First-principles data

Calculations on Heusler Co2FeIn (space group Fm-3m) with r2SCAN + spin-orbit coupling yield a spin magnetisation of 1.21 T.